Calculations on orthorhombic VW3O8 (space group #59) with r2SCAN yield a DOS within ~0.4 eV of EF of 0.337 states/eV per atom. With r2SCAN, we obtain for Lu2AsTe (space group P63/mmc) a DOS within ~0.4 eV of EF of 0.372 states/eV per atom. Calculations on tetragonal Fe14CoNi (space group #139) with r2SCAN yield a DOS within ~0.4 eV of EF of 0.517 states/eV per atom, a DOS spin polarization near EF of -38.26 % and a largest local magnetic moment (spin contribution) of 2.709 μ_B. With SCAN, we obtain for TaCo3 (space group R-3m) a DOS within ~0.4 eV of EF of 0.805 states/eV per atom. With r2SCAN-L, we obtain for Ti6CrAl5 (space group P2/m) a DOS within ~0.4 eV of EF of 0.864 states/eV per atom. Calculations on triclinic Hf12Te3S (space group #1) (+1.2% isotropic strain within the (001) plane) with r2SCAN yield a DOS within ~0.4 eV of EF of 0.611 states/eV per atom, an E_strained − E_unstrained of 4.291 meV per atom and a mean in-plane stress σ∥ (positive = tensile) of 2.679 GPa. Calculations on Ta2Sb2SO (space group P-1) with r2SCAN yield a DOS within ~0.4 eV of EF of 0.426 states/eV per atom. Calculations on GdCo2Ge2 (space group I4/mmm) with TM yield a DOS within ~0.4 eV of EF of 0.625 states/eV per atom and a largest local magnetic moment (spin contribution) of 6.820 μ_B. Calculations on orthorhombic Sc4TeS2 (space group #63) with r2SCAN yield a DOS within ~0.4 eV of EF of 0.572 states/eV per atom. With r2SCAN, we obtain for hexagonal Mg3AlB8 (space group #191) a DOS within ~0.4 eV of EF of 0.173 states/eV per atom. With vdW-DF, we obtain for tetragonal Pd2AgCu3 (space group #139) (I4/mmm atomic arrangement with 67% mixed pairs) a DOS within ~0.4 eV of EF of 0.264 states/eV per atom. With r2SCAN, we obtain for rhombohedral TiCo3 (space group #166) (remark: doubtful) a DOS within ~0.4 eV of EF of 0.883 states/eV per atom, a DOS spin polarization near EF of -74.95 % and a largest local magnetic moment (spin contribution) of 1.444 μ_B. Calculations on orthorhombic Ir2Rh4Al3Ga3 (space group #47) with v2-sregTM (remark: doubtful: the average over energy may be far from the value at the Fermi level itself, and can even change the other way) yield a DOS within ~0.4 eV of EF of 0.367 states/eV per atom. With PBEsol, we obtain for spinel MgTi2O4 a DOS within ~0.4 eV of EF of 0.576 states/eV per atom. Calculations on monoclinic Zn4Pd6SnPb (space group #12) (at the lattice parameters of Mg4Pd6SnPb) with PBEsol yield a DOS within ~0.4 eV of EF of 0.420 states/eV per atom. Calculations on rhombohedral MgY2Ni9 (space group #160) (+1.5% (10-10) biaxial strain, out-of-plane dimension fixed) with PBEsol yield a DOS within ~0.4 eV of EF of 1.050 states/eV per atom, a DOS spin polarization near EF of -17.70 %, a largest local magnetic moment (spin contribution) of 0.233 μ_B, an E_strained − E_unstrained of 6.283 meV per atom and a mean in-plane stress σ∥ (positive = tensile) of 4.812 GPa.